First-principles data

r2SCAN+D4 predicts that krypton (Im-3m, no. 229) has a ΔE vs. FCC of 5.77 meV/atom.